First-principles data

When KCu4Se3(001) (space group P4/mmm, No. 123) is calculated with r²SCAN, the E_vac − EF is 1.90 eV.

We ran r²SCAN on the (010) surface of Cu2AuZn3 (space group Immm) and found that its E_vac − EF is 4.58 eV.

We ran r²SCAN on the (110) surface of MgPdTeO6 (space group P42nm) and found that its E_vac − EF is 7.37 eV.

When the (11-22) surface of U2Co3Be (space group P63/mmc) (no spin) is calculated with GGA-PBEsol, the E_vac − EF is 3.91 eV.

We ran GGA-PBEsol on Ni2In2Ga(01-12) (space group P-3m1, No. 164) (nonmagnetic calculation) and found that its E_vac − EF is 4.65 eV.

We ran r²SCAN on the (112) surface of Sc2FeRu2Al (space group Cmcm) and found that its E_vac − EF is 3.53 eV.

We ran r²SCAN on the (0001) surface of Ti6Cu8O3 (space group P-3) and found that its E_vac − EF is 4.20 eV.

We ran r²SCAN on Sc2CSe(10-10) (space group P6_3/mmc, No. 194) and found that its E_vac − EF is 4.35 eV.

When Hf2Ru5Ga2(0001) (space group P-3m1, No. 164) is calculated with r²SCAN, the E_vac − EF is 4.77 eV.

We ran r²SCAN on V2Re(105) (space group I4/mmm, No. 139) and found that its E_vac − EF is 4.33 eV.

We ran r²SCAN on the (10-12) surface of Y5Ge3 (space group P63/mcm) and found that its E_vac − EF is 3.40 eV.

When LiC5(001) (space group Cmmm, No. 65) is calculated with r²SCAN, the E_vac − EF is 2.52 eV.